| Compound | Symmetry | Functional | Real part ε1 of the complex permittivity for 633 nm light | Imaginary dielectric function ε2(633 nm) |
|---|---|---|---|---|
| SrPd2Sn | Pnma | DFT (r2SCAN) | 1.6 | 18 |